First-principles data

At the r²SCAN level, TiPd4In3 [P4/mmm, no. 123] shows a shear modulus μ of 38.2 GPa, an E-modulus of 105 GPa, a Poisson's ratio (μ) of 0.38, a theoretical density of 10 g/cm3, an incompressibility K of 141 GPa and a Ranganathan–Ostoja-Starzewski anisotropy index of 2.3. At the r²SCAN level, ErAu [Cmcm, no. 63] shows a shear modulus μ of 16.9 GPa, an E-modulus of 48.0 GPa, a Poisson's ratio (μ) of 0.42, a theoretical density of 13.2 g/cm3, an incompressibility K of 94.8 GPa and a Ranganathan–Ostoja-Starzewski anisotropy index of 24.